At the r2SCAN+D3(BJ)+SOC level, Te substituting for Se (site 3 of 4) in Cd2ZnSSe2 (Pm) (1 in 8) (remark: doubtful: it includes the strain energy of another functional's geometry) shows a ΔE_sub of 0.7 eV.
At the SevenNet-l3i5+D3(BJ) (machine-learned potential) level, Er at the Nb position in ilmenite LiNbO₃ (1/8 substitution) (remark: doubtful: the cells may differ in a second way, such as a distortion that only some of them made, so their differences needn't come from the stated change) shows a ΔE_sub of 2.6 eV.
At the r2SCAN level, Ge at the Sn position in L12 Ni₃Sn (No. 221) (1/8 substitution) shows a ΔE_sub of -0.3 eV.
According to PBEsol, Sb at the Si position (site 3 of 4) in monoclinic N4 Si2 Sn1 (No. 6) (1/8 substitution) has a ΔE_sub of 6.0 eV.
At the r2SCAN level, Sn at the Ga position in tetragonal Ga1 Ge1 Mn1 (No. 129) (1/8 substitution) shows a ΔE_sub of 0.7 eV.
According to r2SCAN, S substituting for O (4-fold site) in GdNiO3 (Pnma) (1 in 24) has a ΔE_sub of 3.6 eV.
At the MACE-MPA-0 (machine-learned potential) level, Ti at the W position in monoclinic Cr1 N2 W1 (No. 8) (1/8 substitution) shows a ΔE_sub of -2.8 eV.
At the LDA level, Te at the Se position (site 2 of 5) in trigonal Mo2 Nb2 S3 Se5 (No. 156) (1/15 substitution) (remark: doubtful: it includes the strain energy of another functional's geometry) shows a ΔE_sub of 0.7 eV.
According to PET-OMat-S (machine-learned potential), Al at the Ge position (site 2 of 3) in monoclinic Ba1 Ge3 Sr1 (No. 15) (1/18 substitution) has a ΔE_sub of 0.1 eV.
At the r2SCAN level, Ni at the Hf position (4-fold site) in tetragonal Ge2 Hf3 (No. 127) (1/18 substitution) shows a ΔE_sub of 1.8 eV.
According to LDA, S substituting for N in Ga6NP2As3 (Pm) (1 in 4) (remark: doubtful: it includes the strain energy of another functional's geometry) has a ΔE_sub of -1.6 eV.
According to optB88-vdW, N substituting for S (site 2 of 3) in Pt4S3Se4Te (P1) (1 in 6) (remark: doubtful: it includes the strain energy of another functional's geometry) has a ΔE_sub of 3.5 eV.
According to PBEsol, Sn at the Si position in tetragonal La1 Mg1 Rh1 Si2 (No. 119) (1/10 substitution) has a ΔE_sub of 0.6 eV.
According to PBEsol, Hg at the In position (site 2 of 2) in monoclinic I5 In4 Tl1 (No. 12) (1/12 substitution) has a ΔE_sub of 0.9 eV.
At the PET-OMat-S (machine-learned potential) level, Pt substituting for Ge in alpha-PbO2-type GeO2 (Pbcn) (1 in 16) shows a ΔE_sub of 3.5 eV.
According to HSE06, Lu at the Sc position (next to 5 As and 1 Te) in orthorhombic As3 Sc4 Te1 (No. 65) (1/16 substitution) (remark: doubtful: it includes the strain energy of another functional's geometry) has a ΔE_sub of -0.1 eV.
At the r2SCAN+rVV10 level, As at the Sb position in hexagonal Au1 La1 Sb1 (No. 194) (1/12 substitution) shows a ΔE_sub of 0.0 eV.
At the HSE06 level, Se at the Te position (site 2 of 2) in trigonal As1 Sn2 Te1 (No. 164) (1/9 substitution) shows a ΔE_sub of -0.2 eV.
At the HSE06 level, Si at the Se position in stannite Cu₂CdSnSe₄ (No. 121) (1/16 substitution) (remark: doubtful: it includes the strain energy of another functional's geometry) shows a ΔE_sub of 3.2 eV.
According to HSE06, Sc at the Zr position in orthorhombic Cs2 Cu2 Te4 Zr1 (No. 21) (1/4 substitution) (remark: doubtful: it includes the strain energy of another functional's geometry) has a ΔE_sub of 0.6 eV.
At the r2SCAN+rVV10 level, Pt substituting for Co in Mn2CoGa (F-43m) (1 in 8) shows a ΔE_sub of -1.3 eV.
According to WC, Pb at the Sn position (site 2 of 3) in orthorhombic Ga1 La4 Sn3 (No. 25) (1/12 substitution) (remark: doubtful: it includes the strain energy of another functional's geometry) has a ΔE_sub of 0.5 eV.
According to vdW-DF-C09, Y substituting for Pd in δ-Pd2Al3 (P-3m1) (1 in 18) (remark: doubtful: it includes the strain energy of another functional's geometry) has a ΔE_sub of 3.5 eV.
At the PBEsol level, Lu at the Mn position in Heusler MnCo₂Ge (1/8 substitution) shows a ΔE_sub of 0.1 eV.